{"formula": "InGaZnO4 (amorphous, quench rate = 3 K/ps)", "case": "defect-free, quenched sample 7", "xc": "LAK ΔSCF on r²SCAN geometries", "remark": "such values missed their lab check; a learned potential made the glass", "change in the site-averaged binding-energy spacing ΔEB(O 1s − In 3d) on going from crystalline In2O3 to the sample [eV]": 0.13, "change in mean [BE(O 1s) − BE(Ga 2p)] vs. crystalline β-Ga2O3 [eV]": -0.13, "change in the site-averaged binding-energy spacing ΔEB(O 1s − Zn 2p) on going from crystalline ZnO to the sample [eV]": -0.24}